| Crystal | Symmetry | Method | Size of the Cu NMR quadrupolar coupling C_Q [MHz] | Highest Cu NQR frequency [MHz] |
|---|---|---|---|---|
| C12H13CuNO3 | P-1 | r2SCAN+rVV10 | 73.5 | 37.3 |